First-principles data

Compound	Symmetry	System	Functional	Remark	Bulk modulus K [GPa]	observed
AlTiP2	P-4m2	-	SevenNet-l3i5 (machine-learned potential)	-	91	-
GaIn2N3	P3m1	-	DFT-PBE	-	132	-
ZnNiTi2	P4/mmm	-	MACE-MPA-0 (machine-learned potential)	-	125	-
trigonal Te	P3221	-	revPBE+D3(BJ)	-	45	bulk modulus = 23 GPa (298 K)
SnHfSi2O8	I-4m2	-	MACE-MPA-0 (machine-learned potential)	-	205	-
zinc-blende SiGe	F-43m	-	DFT-PBEsol	-	81	-
rutile HfO2	-	-	DFT-PBEsol	-	222	HfO2 (PbCl2 type, Pnma): bulk modulus = 340 GPa
Ga2Se2Te	R-3m	-	DFT (LDA)	-	50	-
Zr2NO	R-3m	-	SevenNet-0 (machine-learned potential)	-	203	-
HgZnTe2	R3m	-	MACE-MPA-0+D3(BJ) (machine-learned potential)	-	46	-
Zn2CdHgO4	P3m1	-	PET-OMat-S (machine-learned potential)	-	98	-
Hf4Ge3Sn	R3m	-	PET-MAD-S 1.6 (machine-learned potential)	doubtful: it relaxed to a cell whose proportions differ from the given one's by over 8%	110	-
NdLaB4C4	P4/m	-	MACE-MPA-0 (machine-learned potential)	-	199	-
In2B2PSbAs2	C2	-	PET-OMAD-S (machine-learned potential)	-	84	-
PdPt3Ge2Si2	Pm	-	PET-MAD-S 1.6 (machine-learned potential)	-	148	-
ZrOS	P3m1	-	rev-vdW-DF2	-	63	-
NbTiN2	P4/mmm	on the lattice of HfTiN2	DFT-PBEsol	-	256	-
Ga8CuLu2	P4/mmm	-	DFT-PBE	-	70	-
Ag2Ni3Ru5	Cmmm	-	PET-OMat-S (machine-learned potential)	-	203	-
InIr3	Pm-3m	-	DFT-PBEsol	-	280	-
Ge6SeTe5	Cm	-	DFT (LDA)	-	46	-
L12 Ir3Sc	Pm-3m	-	DFT-PBE	-	245	-
W3V2N5	P-6m2	-	PET-MAD-S 1.6 (machine-learned potential)	-	329	-
NbTaC2	Pmma	-	SevenNet-l3i5 (machine-learned potential)	-	309	-
AgLiTe	F-43m	-	MACE-MPA-0 (machine-learned potential)	-	36	-
LiPdIn2	Fm-3m	-	PET-MAD-S 1.6 (machine-learned potential)	-	72	-
B2 ZnTi	Pm-3m	-	DFT-PBEsol	-	126	-
Si2CO6	C2	-	MACE-MPA-0 (machine-learned potential)	-	90	-
zinc blende SnGe	-	-	GFN1-xTB (tight binding)	-	65	-
FeRhAl2	Fm-3m	on the lattice of LiRhAl2	DFT-PBE	-	120	-
TiPt6Si2	P-6	-	PET-OMat-S (machine-learned potential)	-	202	-
SnPb2Se3	P-3m1	-	PET-OMat-S (machine-learned potential)	-	45	-